Simulation summary

Within LAK on r2SCAN geometries, an O atom (bonded to 2 In and 2 Zn; 2.78 Å from the defect) at an O vacancy holding one H (charge -1; as H on metal; the missing O was bonded to 1 In and 2 Ga; nearest metals Ga at 1.5 Å, Zn at 1.6 Å, Zn at 2.3 Å, Ga at 2.5 Å and Ga at 3.0 Å) in InGaZnO4 with an amorphous structure (remark: such values missed their lab check; a learned potential made the glass; metals trap two of the electrons, and in HSE06 such forms are almost never as stable as charge +1) is found to have a nuclear quadrupole coupling constant C_Q of ¹⁷O of 2.07 MHz.

gaseous Mo(NtBu)2(NH2) (name: amidobis(tert-butylimido)molybdenum) was studied in ωB97M-V//ωB97X-D3(BJ), where its ΔE for cation relaxation from the neutral equilibrium structure equals -0.48 eV and its energy change on structural relaxation of the anion after vertical electron attachment equals -0.16 eV.

Within r2SCAN+rVV10, Si-doped rutile TiO2 (1 Si replacing Ti in 8 formula units) ((110) film at +2% biaxial strain, space group C2, the ideal rutile cell's axes a ≤ b) (remark: this method missed its lab check; functionals disagree on how polar it is; for one orientation of the dopants; the cell is polar, so this may be a frozen ferroelectric's response; r2SCAN+rVV10 missed a lab check of how strain shifts anatase's soft mode; undoped rutile TiO2 comes out much too soft) is found to have an a-axis soft-mode frequency of 130 cm^-1, a frequency of the b-polarised soft phonon of 130 cm^-1, a soft TO mode frequency for E ∥ c of 27 cm^-1, a proportion of the ionic dielectric response along a arising from the soft phonon of 0.27, a relative weight of the soft mode in the phonon part of the permittivity (E ∥ b) of 0.27 and a relative contribution of the soft mode to the lattice dielectric constant along c of 0.29.

Within r2SCAN-D4//ωB97X-D3(BJ), the gas-phase DEA reaction WH2F4 + e⁻ → WHF4⁻ + H (remark: not checked against measurements) is found to have a thermodynamic threshold energy at 0 K of 0.17 eV.

a 3-atom Sn cluster on Co(0001) (lowest heaped or upright form) was studied in RPBE, where its closest Sn···Sn contact within the cluster equals 2.89 angstrom, its shortest distance to a surface Co atom equals 2.59 angstrom, its net atomic charge summed over the cluster, Bader method equals 0.37 e, its net spin magnetisation of the cluster by Hirshfeld partitioning equals 0.1 Bohr magnetons and its E_adh (vs. isolated cluster at its as-adsorbed geometry, positive if bound) equals 4.26 eV.

Within transition-state theory on rev-vdW-DF2//r2SCAN+rVV10, the ligand transfer F* + TiCl4 → Cl* + TiFCl3, which hands Cl to a top Hf atom (originally bonded to 5 F and 1 O) on F-covered amorphous HfO2 (6.7 F atoms/nm²) (1.19 nm² cell) (remark: r2SCAN+rVV10 missed its lab check on barriers; a higher saddle may lie on the way; a lower path may exist; much of the barrier may be the way back from a partly reacted state; one patch of a glass that a learned potential made; the barrier may be largely the molecule's release from another site; the products lie above the transition state; the surface is metastable, as it has a lower form; this method's largest rise lies between other states) is found to have a log10 r (r in s⁻¹ per free site) from the gas phase at 1 Torr, 150 °C of 2.7, a log10 r (r in s⁻¹ per free site) from the gas phase at 1 Torr, 250 °C of 2.4 and a log10 r (r in s⁻¹ per free site) from the gas phase at 1 Torr, 350 °C of 2.2.

gaseous Mo(NtBu)Me (name: (tert-butylimido)(methyl)molybdenum) was studied in ωB97M-V//ωB97X-D3(BJ), where its 2S+1 (ground state) equals 4.

One fluorine atom captured by a single vacancy in Mo (Im-3m) (F next to 5 Mo, including the vacancy's formation, F taken from F2 gas) was studied in PBEsol on rescaled r2SCAN geometries (remark: not checked against measurements), where its heat of solution without zero-point correction equals 1.20 eV and its ZPE-corrected solution energy (ZPE from r2SCAN) equals 1.21 eV.

Within transition-state theory on HSE06-D3(BJ)//r2SCAN+rVV10, 1,3-dimethylimidazol-2-ylidene adsorbed on OH-terminated amorphous Al2O3 (7.2 OH nm⁻²) (1.11 nm² cell) (remark: not checked against measurements; one patch of a glass that a learned potential made; the slab has a lower form) is found to have an Arrhenius desorption activation energy of the intact molecule at 250 °C of 1.73 eV, a log10(k_des/s⁻¹) for molecular desorption at 150 °C of -2.7, a log10(k_des/s⁻¹) for molecular desorption at 250 °C of 1.3, a log10(k_des/s⁻¹) for molecular desorption at 350 °C of 4.0 and a log10(k_des/s⁻¹) for molecular desorption at 450 °C of 5.9.

TiCpCl3 adsorbed on N/Ti-terminated TiN(100) was studied in rev-vdW-DF2, where its ΔZPE_ads equals -0.01 eV, its sum of net atomic Bader charges over the adsorbate equals -0.85 e, its adsorption-induced work function change at a coverage of one adsorbate per 1.07 nm² equals 0.28 eV and its largest harmonic frequency of the adsorbed species equals 3161 cm^-1.

thermal ALD of rhodium on Rh(111) with RhH(CO)4 as the precursor, followed by NH3 and then H2 (doses: 10 Pa for 2 s then 100 Pa for 10 s then 100 Pa for 10 s, with 5 s purges) was studied in a mean-field microkinetic model on r2SCAN+rVV10//rev-vdW-DF2 (worse than guessing on published processes) (remark: this model missed its lab check; the model has no sink for the precursor's carbon, so any that stays limits growth; the slab's lower magnetic state isn't used; unlimited, CVD-like growth from an endless supply of gas), where its net Rh gain per ALD cycle at a substrate temperature of 300 °C equals 73000 atoms/nm² and its net Rh gain per ALD cycle at a substrate temperature of 400 °C equals 140000 atoms/nm².

Within LDA, a (111) SrTiO3/SrSnO3 perovskite SL (3 and 1 cation planes in turn, stress-free, space group C2/m, pseudocubic axes a ≤ b ≤ c) (remark: not checked against measurements; its symmetry isn't settled) is found to have a lattice parameter along the a axis of 3.877 angstrom, a unit cell parameter b of 3.900 angstrom, a c-axis lattice constant of 3.900 angstrom, a V per formula unit of 58.96 Å³, an average cation–anion–cation bond angle between linked octahedra of 166.2 ° and a max. cell-angle deviation from 90° of 0.4 °.